First-principles data

At the HSE06 level, Si on Ga's site next to Si on Ga's site in zinc-blende GaP (space group F-43m) (in its lowest form at each charge) (remark: the pair may not be bound; not checked against measurements) shows a (+2/+1) CTL above the VBM of 1.71 eV, a shift per unit pressure of the (+2/+1) defect level measured from the valence band edge, E<sub>T</sub> − E<sub>V</sub> of -7 meV/GPa and a d(E<sub>C</sub> − E<sub>T</sub>)/dp, +2/+1 level of -13 meV/GPa.
At the HSE06 level, the (N<sub>O</sub>–Ca<sub>La</sub>) defect complex in rhombohedral LAO (most stable geometry for each charge state) (remark: its two charges lie on unlike sites or axes; not checked against measurements) shows a (+4/+3) CTL above the VBM of 0.57 eV.
According to HSE06, Mo on Ga's site in zinc-blende GaAs (space group F-43m) (in its lowest form at each charge) (remark: the spin is unsure) has an acceptor ionization energy (0/-1) of 1.24 eV, a shift per unit pressure of the (0/-1) defect level measured from the valence band edge, E<sub>T</sub> − E<sub>V</sub> of -3 meV/GPa and a d(E<sub>C</sub> − E<sub>T</sub>)/dp, 0/-1 level of 120 meV/GPa. In experiments on GaAs (F-43m), the defect level below the conduction band is 0.806 eV (for Mo, acceptor, substitutional, Ga site uncertain, luminescence).
At the DD-r²SCAN level, the (H<sub>i</sub>–Ca<sub>Al</sub>) defect complex in alpha-aluminum oxide (space group R-3c, No. 167) (most stable geometry for each charge state) (remark: not checked against measurements) shows a (+2/+1) CTL above the VBM of 1.18 eV, a shift per unit pressure of the (+2/+1) defect level measured from the valence band edge, E<sub>T</sub> − E<sub>V</sub> of -17 meV/GPa and a d(E<sub>C</sub> − E<sub>T</sub>)/dp, +2/+1 level of 67 meV/GPa.